DFT results

| formula | space group | case | theory | remark | result |
|---|---|---|---|---|---|
| tetragonal dimolybdenum boride(112) surface | - | - | PBE | - | work function 3.93 eV |
| Sm2O2(SO4) | C2/c, monoclinic | - | r2SCAN | 4f moments left out | magnetic moment per atom 0.00 μB per atom |
| KLaGeSe4 | P21, monoclinic | - | a fit to the RPA's screening (on r2SCAN's bands) | - | reciprocal screening length 1.19 Å⁻¹ |
| Ba2BiInSe5 | Cmc21, orthorhombic | hydrogen at an interstitial site (H_i) | the study of a defect (r2SCAN+rVV10, against HSE06's band edges) | - | defect formation enthalpy at mid-gap E_F under the growth conditions most favourable to the defect 1.35 eV; formation energy of H_i⁺ at the VBM 0.46 eV |
| Au3Pd on Re/Pt(111) at a temperature of 200 °C | - | - | PBE | - | d-band centre position E_d -4.03 eV; lowest ΔE for place exchange with the second layer 0.21 eV; C–O stretching frequency of atop CO 2061 1/cm; desorption temperature T_des 305 K |
| Tl2Cd2O3(001) surface | C2/m, monoclinic | - | r2SCAN+rVV10 | - | specific surface energy 0.27 J m-2 |
| GaSb:Si ([Si] = 10^20.38 cm⁻³, growth temperature 520 °C, anion share 0) | - | - | r2SCAN | - | base-10 logarithm of the hole concentration per cm³ 20.38; thermodynamic supersaturation 0.0249 eV |
| ZnTe:As ([As] = 10^17.9 cm⁻³, growth temperature 1000 °C, anion share 0.28) | - | - | HSE (33% exact exchange) defect energies in mass action | - | base-10 logarithm of the hole concentration per cm³ 17.76; log10 of the compensating charge density in cm⁻³ 14.23; base-10 logarithm of the equilibrium solubility in cm⁻³ 19.71; thermodynamic supersaturation -0.924 eV |